## electron-induced loss of a singly charged hydrogen cation from gas-phase GeHI3 leaving neutral GeI3 and 2 free electrons
r²SCAN-D4//ωB97X-D3(BJ) results
remark: not checked against measurements
thermochemical threshold energy at 0 K: 16.39 eV

## gas-phase ion-pair formation e⁻ + tBuCHO → (CH3)2CCHO⁺ + CH3⁻ + e⁻, parent molecule: 2,2-dimethylpropanal
r²SCAN-D4//ωB97X-D3(BJ) results
remark: not checked against measurements
thermochemical threshold energy at 0 K: 11.17 eV

## gas-phase ion-pair formation e⁻ + SeEtCl → SeCl⁻ + C2H5⁺ + e⁻
PBE0-D3(BJ)//ωB97X-D3(BJ) results
remark: not checked against measurements
thermochemical threshold energy at 0 K: 8.37 eV

## gas-phase dissociative electron attachment e⁻ + PH2(SiMe3) → PH2 + SiMe3⁻
CCSD(T)//ωB97X-D3(BJ) results
remark: not checked against measurements
thermochemical threshold energy at 0 K: 2.30 eV